Calculated properties

compound  symmetry  method  C11 [GPa]  C12 [GPa]  C13 [GPa]  C33 [GPa]  C44 [GPa]
SrAgSn₃  I4mm  MACE-MPA-0 (machine-learned potential)  43.25  43.76  39.96  52.97  7.88